First-principles data

r2SCAN+rVV10 predicts that the etch step (*Si)3Si(CH3) + HF(g) → (*Si)2SiF(CH3) + *SiH (HF breaking the Si-Si back bond) on Si(111), with one CH3 on each top Si atom (1.15 nm² cell) has a ZPE(TS) − ZPE(adsorbed reactant) of -0.08 eV, a ZPE(TS) − ZPE(separated reactants) of -0.04 eV, a ZPE correction to the reactant adsorption energy of 0.04 eV and a ΔZPE of reaction, from isolated reactants to product of 0.05 eV. r2SCAN+rVV10 predicts that the etch step (*O)SiF3 + SF4(g) → *OSF3 + SiF4(g) (SF4 breaking the last Si-O back bond; once the site has reacted with 2 HF) on hydroxylated α-cristobalite SiO2(101) (4.9 OH/nm², single silanols) (1.63 nm² surface cell) has a ZPE(TS) − ZPE(adsorbed reactant) of 0.00 eV, a ZPE(TS) − ZPE(separated reactants) of 0.02 eV, a ZPE correction to the reactant adsorption energy of 0.02 eV and a zero-point energy correction to the reaction energy from separated reactants to separated products of -0.01 eV. r2SCAN+rVV10 predicts that the etch step (*Ge)GeI3 → *GeI + GeI2(g) (GeI2 leaving) on hydrogen-terminated germanium (111) with one Ge-H bond per top-layer atom (1.25 nm² surface cell) has a zero-point correction to the activation barrier of -0.02 eV and a zero-point correction to the reaction energy (to the separated products) of -0.03 eV. r2SCAN+rVV10 gives the reaction H* + H* → H2(g) (recombinative desorption) at neighbouring atoms of two dimers in one row (Si-H and Si-H) on H-passivated Si(001)-(2×1) with a single Ge atom in the closest equivalent top-layer position that has no bond to the reaction site (2.36 nm² surface cell) a zero-point correction to the activation barrier of -0.10 eV and a change in zero-point energy on reaction to the separated products of -0.16 eV.